DFT results

With r2SCAN+rVV10, we obtain for the reaction Si-O + NH3 → Si-NH2 + H-O of one molecule with one Si-O bond in vitreous HfSiO4 (at one 1.59 Å bond of the attacked SiO4 unit, selected for low transition-state energy, the leaving O bridging 1 Si and 1 Hf at an angle of 117°) (remark: this method missed its lab check on reaction energies; a learned potential made the glass; other bonds change too; the search is unsure in glasses with a metal; the attacked bond doesn't fully break) a reaction energy relative to the gas-phase molecule and the pristine glass (negative = exothermic) of -0.33 eV.
With rev-vdW-DF2, we obtain for the reaction SiH2I2* → SiHI2* + H* on Si-terminated Mo3Si(110) precovered with 14.8 F per nm² (1.35 nm² cell) (remark: not checked against measurements; the surface itself rearranges; the layer rearranges into a lower form than its reference; an adsorbed state may be short-lived; it may split as it lands; the layer rearranges into a higher form than its reference, and a lower one may exist; the layer has a lower arrangement that the search missed; may include a further rebuilding of the surface) a ΔE_rxn (species adsorbed separately) of 0.02 eV.
With r2SCAN+rVV10//rev-vdW-DF2, we obtain for the dissociation of adsorbed CH3CHCHC(CH3)O into adsorbed CH3CCHC(CH3)O and H on the Co/Si-terminated CoSi2(110) surface (remark: not checked against measurements) a ΔE_rxn (species adsorbed separately) of -0.09 eV.
With r2SCAN+rVV10, we obtain for the etch step (*NH)2(*O)Si(OH) + H2O(g) + H2O(g) → (*NH)(*O)Si(OH)2 + *NH2 + H2O(g) (H2O breaking the Si-N back bond, with a second H2O as the proton's relay) on amorphous Si2N2O with 1.7 NH2, 3.4 OH and 3.4 NH per nm² (at the Si that starts bonded to O at 1.62, O at 1.66, N at 1.70 and N at 1.73 Å, whose 1.73 Å bond breaks, 1.18 nm² cell) (remark: not checked against measurements; its edge-sharing tetrahedra may be unusually reactive; one patch of a glass that a learned potential made; one site of one small amorphous model; the surface is metastable, as it has a lower form) an E_rxn (non-interacting products minus non-interacting reactants) of -0.96 eV, a reaction energy ΔE_r (free reactants to adsorbed products, desorption excluded) of -1.61 eV and a desorption energy E_des of the volatile product of 0.66 eV.
Calculations on the reaction NiO(iPr-dad)* → Ni(iPr-dad)* + O* on Ni(111) (iPr-dad: 1,4-diisopropyl-1,4-diazabutadiene) with optB88-vdW//rev-vdW-DF2 (remark: this method puts whole depositions too far uphill) yield a ΔE_rxn (species adsorbed separately) of 0.28 eV.
Calculations on the reaction Cl* + H* → HCl(g) (recombinative desorption) at two top atoms that face each other across a trough (In-Cl and As-H) on otherwise uncovered (110) surface of InAs (lateral cell area of 1.57 nm²) with rev-vdW-DF2//r2SCAN+rVV10 (remark: not checked against measurements) yield an E_rxn to fully separated products of 0.89 eV, an energy change of reaction up to the adsorbed products of 0.41 eV and a desorption energy E_des (gaseous product) of 0.48 eV.
Calculations on the etch step (*N)2(*NH)Si(NH2) + HF(g) + H2O(g) → (*N)(*NH)SiF(NH2) + *NH + H2O(g) (HF breaking the Si-N back bond (to *N), with H2O as the proton's relay) on amorphous Si3N4 with 4.3 NH2 and 4.3 NH per nm² (at the Si that starts bonded to N at 1.71, N at 1.71, N at 1.81 and N at 1.85 Å, whose 1.81 Å bond breaks, 1.16 nm² cell) with HSE06-D3(BJ)//r2SCAN+rVV10 (remark: not checked against measurements; its edge-sharing tetrahedra may be unusually reactive; one patch of a glass that a learned potential made; one site of one small amorphous model; the surface is metastable, as it has a lower form) yield an E_rxn (non-interacting products minus non-interacting reactants) of -1.18 eV and a reaction energy ΔE_r (free reactants to adsorbed products, desorption excluded) of -1.70 eV.
Calculations on the surface step from the adsorbed cyclopentadienyl ring to the CHCHCHCHCH adsorbate on platinum (111) with optB88-vdW//rev-vdW-DF2 (remark: not checked against measurements) yield a ΔE_rxn (species adsorbed separately) of 0.42 eV.
Calculations on the surface reaction CH2CH(CH)O(ads) + O(ads) → CHCH(CH)O(ads) + OH(ads) on Ir(100) with r2SCAN+rVV10//rev-vdW-DF2 (remark: not checked against measurements) yield a ΔE_rxn (species adsorbed separately) of -0.08 eV.
Calculations on CH3CH2OH(a) → CH3CHOH(a) + H(a) on the Ru(0001) surface with a preadsorbed chlorine density of 5.9 atoms/nm² (lateral cell area: 1.02 nm²) with RPBE//rev-vdW-DF2 (remark: not checked against measurements) yield a ΔE_rxn (species adsorbed separately) of 0.78 eV.
With RPBE//r2SCAN+rVV10, we obtain for the etch step *Ga + *SbH2 + HF(g) → *Ga-F + SbH3(g) (HF turning SbH2 into SbH3; once the site has reacted with 2 HF) on unpassivated GaSb(110) surface (A = 1.58 nm² per surface cell) (remark: not checked against measurements; other bonds change too; the reference surface relaxed to a lower form) an overall reaction energy at the most favorable site found, separated reactants to separated products of -0.07 eV.
With rev-vdW-DF2 on r2SCAN+rVV10 geometries, we obtain for the reaction Zn-O + HBr → Zn-Br + H-O of one molecule with one Zn-O bond in amorphous InGaZnO4 (at one 1.98 Å bond picked as typical, with the attacked Zn bonded to 4 O, and the leaving O to 3 Zn and 1 In at angles of 86°, 109° and 114° to the bond) (remark: the same calculation in r2SCAN+rVV10 missed its lab check on reaction energies; a learned potential made the glass; other bonds change too; the search is unsure in glasses with a metal; the molecule falls apart with no barrier; the attacked bond doesn't fully break; includes a lasting rearrangement of the glass) a reaction energy relative to the gas-phase molecule and the pristine glass (negative = exothermic) of 1.46 eV.